Calculated properties

CsCdAs(100) slab in P4/nmm, tetragonal, film 9.2 angstroms in thickness
functional: DFT-LDA
remark: doubtful: it includes the strain energy of another functional's geometry
γ_surf: 0.53 J/m²

In8Sn3(100) slab in C2/m, monoclinic, film 10.2 angstroms in thickness
functional: GAM
remark: doubtful: it includes the strain energy of another functional's geometry
γ_surf: 0.51 J/m²